Calculated properties

Calculations on an isolated AlN(10-10) slab of 6 cation planes built from the P6_3mc wurtzite phase (3x2 cell, bare film, La-doped at 1 Al sites, cell area 92 Å², dopants in the 2nd cation layer) with PBEsol on r²SCAN+rVV10 geometries (remark: not checked against measurements) yield a solution energy (taking up rock-salt LaN and giving off wurtzite AlN) of 1.972 eV per La and a vacuum-level offset of the doped film minus that of the undoped film (dopant-side face relative to the opposite face) of -0.62 eV.
Calculations on a free-standing (001) slab of polar orthorhombic (Pca21) Hf0.5Zr0.5O2 with 6 cation layers (polar axis c, Hf and Zr in alternate planes, 1×2 cell, with 2 × (OH⁻ added on the positive face and H⁺ added on the negative face), doped with 1 La for Hf and 1 F for O per 53 Å² cell, dopants in the outermost cation layer at the polarization's negative face) with LDA on r²SCAN+rVV10 geometries (remark: not checked against measurements) yield a lanthanum dissolution energy (hexagonal La2O3 + HF in, monoclinic HfO2 + H2O out) of -2.903 eV per La.
With PBEsol on r²SCAN+rVV10 geometries, we obtain for a free-standing (101) film of 6 cation layers cut from tetragonal (P42/nmc) HfO2 (indexed on a 3.6 × 3.6 × 5.2 Å cell, with 2 H2O taken up on each face, doped with 1 La for Hf and 1 interstitial H per 45 Å² cell, dopants in the outermost cation layer at the face with the lower vacuum level before doping) (remark: not checked against measurements; includes the doped film's leaving its phase) an E_sol vs. La2O3 (hexagonal, consumed), H2O (consumed) and HfO2 (monoclinic, released) of -1.692 eV per La.
Calculations on a free-standing (110) film of 6 cation layers cut from rutile (P42/mnm) TiO2 (2×1 cell, bare, doped with 1 La for Ti and 1 F for O per 38 Å² cell, dopants in the second cation layer) with one-shot HSE06 on r²SCAN+rVV10 orbitals and geometries (remark: not checked against measurements) yield a solution energy (taking up hexagonal La2O3 and HF and giving off rutile TiO2 and H2O) of 0.735 eV per La.
With one-shot HSE06 on r²SCAN+rVV10 orbitals and geometries, we obtain for a freestanding ZrO2 membrane with (-111) faces and 6 cation layers, derived from the monoclinic P21/c polymorph (bare, doped with 1 La for Zr and 1 F for O per 44 Å² cell, dopants in the middle layers) (remark: not checked against measurements) a lanthanum dissolution energy (hexagonal La2O3 + HF in, monoclinic ZrO2 + H2O out) of 0.136 eV per La.